Formula & Space group & System & Theory & Remark & Result & experiment \\
\hline
SrBi2O6 (strontium bismuth oxide) & No. 162 & - & the study of doping limits (r2SCAN, against HSE06's band edges) & - & n-type Fermi-level limit below E_C -1.12 eV; p-type pinning energy relative to the VBM 1.93 eV & - \\
Pr2CuAg & P4/mmm & (110) surface & r2SCAN meta-GGA & - & surface energy γ 0.89 J m-2 & - \\
Zn3InGaO6 (zinc indium gallium oxide) & No. 160 & - & TASK & - & theoretical min. direct gap minus E_g (TASK mGGA) 0.00 eV & - \\
CdI2-type HfSe2 & - & - & r2SCAN+rVV10 & - & bulk modulus B 35 GPa & - \\
Sb2TeSe2 & No. 160 & (01-18) surface & r2SCAN+D4 & - & surface energy γ 0.29 J m-2 & - \\
Sr2Al6O11 (strontium aluminum oxide) & No. 58 & - & r2SCAN meta-GGA & - & theoretical electronic band gap 4.93 eV & - \\
Zn2Mn2Nb2O9 (zinc manganese niobium oxide) & No. 165 & - & r2SCAN meta-GGA & - & net magnetization 0.00 μB/atom & - \\
YF3 (yttrium fluoride) & No. 165 & substitutional Ca on the Y site (Ca(Y)) & r2SCAN, against HSE06's band edges & - & donor ionisation energy (E_C − E_D) 9.58 eV & - \\
Cu2InS3 (copper indium sulfide) & No. 43 & - & r2SCAN meta-GGA & - & bulk modulus B 78 GPa & - \\
Pa2VS6 (protactinium vanadium sulfide) & No. 14 & - & r2SCAN+rVV10 & - & mean atomic volume 20.1 A^3/atom & - \\
Mg7HgCd16S24 & Pm & (010) surface & r2SCAN meta-GGA & - & surface energy γ 0.45 J m-2 & - \\
Mn16O31F & Fmm2 & - & r2SCAN+U, from the elastic constants & - & polycrystalline longitudinal sound velocity 8.70 km/s; shear-wave speed in the polycrystal 4.75 km/s; elastic Debye temperature 733 K & - \\
Ca4TiSn3Si4O20 & P-1 & - & r2SCAN+rVV10 & - & shear modulus 60 GPa; modulus of elasticity in tension 157 GPa & - \\
Ba2Pd9Sb3 (barium palladium antimonide) & No. 15 & (001) surface & r2SCAN meta-GGA & - & surface energy γ 0.86 J m-2 & - \\
PdAl35N36 & P3m1 & - & r2SCAN meta-GGA & - & formation energy -1.53 eV atom⁻¹ & - \\
PtSnS (platinum tin sulfide) & No. 198 & - & HSE06 with spin-orbit coupling where it matters, averaged at 300 K, over all directions & - & avg. m_h* at the HSE06 level 0.35 m₀ & - \\
Ba2Zn4Sn3Si & P4mm & - & r2SCAN meta-GGA & - & density 6.22 g cm⁻³; E_hull (compound itself excluded from the hull) 31 meV atom⁻¹; crystal binding energy relative to isolated atoms 2.83 eV atom⁻¹; DOS at E_F 0.20 per eV per atom & - \\
HgZn2O3 & Fdd2 & interstitial Si & r2SCAN meta-GGA & with the framework broken & E_bind (single Si interstitial) 3.45 eV & - \\
Mo-Zn compound MoZn3 & No. 139 & - & r2SCAN meta-GGA & - & density 8.46 g cm⁻³; E_hull (compound itself excluded from the hull) 271 meV atom⁻¹; crystal binding energy relative to isolated atoms 2.32 eV atom⁻¹; DOS at E_F 0.47 per eV per atom & - \\
W2Al & I4/mcm & no spin & r2SCAN meta-GGA & - & formation energy 0.18 eV atom⁻¹ & - \\
MgHg4Te5 (magnesium mercury telluride) & No. 36 & - & r2SCAN+rVV10 & - & shear modulus 13 GPa; modulus of elasticity in tension 34 GPa & - \\
In4AsP3 & Amm2 & - & r2SCAN+rVV10 & - & density 4.98 g cm⁻³; E_hull (compound itself excluded from the hull) 4 meV atom⁻¹; crystal binding energy relative to isolated atoms 3.39 eV atom⁻¹ & - \\
BaAs2Se4 & No. 14 & - & r2SCAN+rVV10 & - & net magnetization 0.00 μB/atom & - \\
andalusite-type Al2GeO5 & - & Co at an interstitial site (Co(i)) & r2SCAN meta-GGA & - & change in total magnetic moment of the cell on adding one Co atom 3 μ_B & - \\
MgZrO3 & R-3 & (0001) surface & r2SCAN meta-GGA & - & VBM depth below vacuum 6.12 eV & - \\
Hf3B3C & No. 63 & - & r2SCAN+rVV10 & - & bulk modulus B 236 GPa & - \\
Pd25Ge9 (palladium germanide) & No. 147 & (10-10) surface & RPBE & - & H adsorption energy (RPBE) -0.30 eV; energy of adsorption of OH (GGA-RPBE) 0.22 eV; difference in adsorption energy (H minus OH) calculated with the RPBE functional -0.52 eV & - \\
orthorhombic Li2FeCl4 & No. 74 & - & r2SCAN+U+rVV10 & - & bulk modulus B 35 GPa & - \\
Ba4In6O13 (barium indium oxide) & No. 45 & - & HSE06 hybrid DFT & - & theoretical electronic band gap 1.76 eV & - \\
Ba3Ag4Sn4 & Immm & - & r2SCAN+rVV10 & - & density 6.75 g cm⁻³; E_hull (compound itself excluded from the hull) 27 meV atom⁻¹; crystal binding energy relative to isolated atoms 3.53 eV atom⁻¹; DOS at E_F 0.47 per eV per atom & - \\
Y3Rh2Cd3 & P-62m & - & r2SCAN meta-GGA & - & mean atomic volume 22.5 A^3/atom & - \\
ZrV2O7 (zirconium vanadium oxide) & No. 205 & - & HSE06 hybrid DFT & - & theoretical direct band gap 4.18 eV; density 2.88 g cm⁻³; E_hull (compound itself excluded from the hull) -75 meV atom⁻¹ & optical gap = 2.05 eV (ceramic, 298 K, UV-vis absorption), density = 3.0223 g/cm³ (cubic, ceramic, 300 K, XRD Rietveld refinement) \\